Calculated properties

Q: What does r²SCAN give for Ba$_3$ZrRuO$_7$ (I4mm)?
A: The shear modulus is 66.2 GPa, the Young's modulus is 169 GPa, the transverse contraction ratio is 0.27, the mass per unit volume is 6.50 g/cm³, the hydrostatic bulk modulus is 125 GPa and the universal anisotropy index A^U is 0.24.

Task: estimate the r²SCAN result for MgNi$_4$Al$_3$ (R$\bar{3}$m).
Answer: ħω_p (intraband, unscreened) 6.56 eV, smallest principal Drude plasma energy ħω_p 6.14 eV, plasmonic figure of merit −ε′/ε″ at 633 nm 0.12, opaque-surface solar absorptance α$_{sol}$ 37 %, visible light transmission (VLT) through a 10 nm film 42 % and mean imaginary part of the interband dielectric function from 800 to 2500 nm 8.9

Q: What does r²SCAN give for Ca2Rh3Si (P63/mmc)?
A: The volume per atom is 17.1 Å3/atom.

Q: What does r2SCAN+U give for FrCoTaO$_2$F$_4$ (C2)?
A: The cobalt electric field gradient (V$_{zz}$) is 8.37 ×10²¹ V/m², the η$_Q$(Co) is 0.88, the absolute value of the nuclear quadrupole coupling constant of cobalt is 85.1 MHz, the highest Co NQR frequency is 16.7 MHz, the tantalum electric field gradient (V$_{zz}$) is 31.8 ×10²¹ V/m² and the η$_Q$(Ta) is 0.78.

Q: What does r²SCAN give for SrMg$_2$FeH$_8$ (P$\bar{3}$m1)?
A: The iron 3d occupation number per atom is 7.3, the barycentre of the filled part of the Fe 3d band referenced to the valence band edge E$_v$ is -0.87 eV, the hydrogen 1s occupation number per atom is 1.5 and the barycentre of the filled part of the H 1s band referenced to the valence band edge E$_v$ is -3.40 eV.

Task: estimate the r²SCAN result for ScPt2Si2 (C2/m).
Answer: abs. cross section per particle volume (small sphere in water, 400–700 nm) 17 μm²/μm³ and abs. cross section per particle volume (small sphere in water, 700–1350 nm) 5.8 μm²/μm³

Q: What does r²SCAN give for HfCoZn (Cmcm)?
A: The elastic tensor component C$_{44}$ is 77.5 GPa, the elastic tensor component C$_{55}$ is 118 GPa and the elastic tensor component C$_{66}$ is 72.6 GPa.

Q: What does r2SCAN+U give for Mn3Al2Si3O12 (Ia-3d)?
A: The m*$_{DOS}$ (electrons) is 0.45 m₀, the effective DOS N$_c$ (T = 300 K) is 7.7e+18 per cm³, the energy of the next same-spin conduction band above the lowest conduction band is 0.44 eV, the hole density-of-states effective mass is 18 m₀, the effective density of states in the valence band at 300 K is 1.9e+21 per cm³ and the separation of the two highest valence bands in the VBM spin channel is 0.00 eV.

Task: estimate the r2SCAN+rVV10 result for K$_4$PdAs$_2$S$_8$ (P$\bar{1}$).
Answer: bulk/shear modulus ratio 1.98, longitudinal sound velocity 3.35 km/s, transverse speed of sound 1.84 km/s, average acoustic velocity 2.05 km/s, Debye temp. 206 K and minimum phonon thermal conductivity 0.44 W m-1 K-1

Q: What does r²SCAN give for Sc$_6$PdSb$_2$ (P$\bar{6}$2m)?
A: The d ln M/d ln V is 0.69 and the hydrostatic bulk modulus is 78.4 GPa.

Task: estimate the r²SCAN result for Lu$_4$Ir$_7$Ge$_6$ (Im$\bar{3}$m).
Answer: volume per atom 16.6 Å3/atom

Task: estimate the r²SCAN result for BaCuP (P$\bar{6}$m2).
Answer: barium electric field gradient (V$_{zz}$) -12.7 ×10²¹ V/m², η$_Q$(Ba) 0.00, absolute value of the nuclear quadrupole coupling constant of barium 72.2 MHz, highest Ba NQR frequency 36.1 MHz, copper electric field gradient (V$_{zz}$) 13.4 ×10²¹ V/m² and η$_Q$(Cu) 0.00